transition-state theory on ωB97M-V//r2SCAN+rVV10 run on Si(100)-(2×1), with one H on each dimer atom, etch step (*Si)2(*SiH)SiF + H2O(g) → (*Si)(*SiH)SiF(OH) + *SiH (H2O breaking the Si-Si back bond), 1.18 nm² cell (remark: r2SCAN+rVV10 missed its lab check on barriers) finished: base-10 logarithm of the forward rate per unoccupied site in s⁻¹, from the gas at 1 Torr, 25 °C = -16.7, base-10 logarithm of the forward rate per unoccupied site in s⁻¹, from the gas at 1 Torr, 250 °C = -8.6, base-10 logarithm of the forward rate per unoccupied site in s⁻¹, from the gas at 1 Torr, 600 °C = -4.1, log10 k (k in s⁻¹) at 25 °C, starting from the adsorbed state = -12.7, log10 k (k in s⁻¹) at 250 °C, starting from the adsorbed state = -2.4, log10 k (k in s⁻¹) at 600 °C, starting from the adsorbed state = 3.1
transition-state theory on RPBE//r2SCAN+rVV10 run on hydroxylated (101) surface of α-cristobalite SiO₂, 4.9 OH nm⁻², all single silanols, reaction O-Ru(C5H5)(CO)2* + H2O → O-Ru(OH)(CO)2* + CpH (co-reactant's ligand exchange; following O-H* + RuCpEt(CO)2 → O-Ru(C5H5)(CO)2* + C2H6; the grafted Ru is bonded to one O of the surface), lateral cell area of 1.63 nm² (remark: r2SCAN+rVV10 missed its lab check on barriers; the products lie above the transition state) finished: log10 of the rate in s⁻¹ per unoccupied site for gas-phase reactant at 1 Torr crossing the barrier at 100 °C = -14.6, log10 of the rate in s⁻¹ per unoccupied site for gas-phase reactant at 1 Torr crossing the barrier at 200 °C = -11.1, log10 of the rate in s⁻¹ per unoccupied site for gas-phase reactant at 1 Torr crossing the barrier at 300 °C = -8.8, log10 of the rate in s⁻¹ per unoccupied site for gas-phase reactant at 1 Torr crossing the barrier at 400 °C = -7.1
transition-state theory on HSE06-D3(BJ)//r2SCAN+rVV10 run on dimer-reconstructed (100) face of Si₀.₅Ge₀.₅ with OH bound to each dimer's silicon atom and H to its germanium partner, alternating sides along the row, etch step (*Ge)2(*GeH)Si(OH) + HCl(g) → (*Ge)2(*GeH)SiCl + H2O(g) (HCl replacing OH), cleavage of the 1.66 Å bond of the Si initially coordinated by O at 1.66 Å and Ge at 2.39, 2.39 and 2.46 Å, cell area 1.22 nm² (remark: r2SCAN+rVV10 missed its lab check on barriers; one random arrangement of the alloy) finished: log10 of the forward rate per vacant site (s⁻¹) from the gas at a reactant partial pressure of 1 Torr and 25 °C = -5.4, log10 of the forward rate per vacant site (s⁻¹) from the gas at a reactant partial pressure of 1 Torr and 250 °C = -2.1, log10 of the forward rate per vacant site (s⁻¹) from the gas at a reactant partial pressure of 1 Torr and 600 °C = -0.2, log₁₀ of the surface reaction rate constant k (s⁻¹) from the adsorbed state at 25 °C = -2.5, log₁₀ of the surface reaction rate constant k (s⁻¹) from the adsorbed state at 250 °C = 3.8, log₁₀ of the surface reaction rate constant k (s⁻¹) from the adsorbed state at 600 °C = 7.2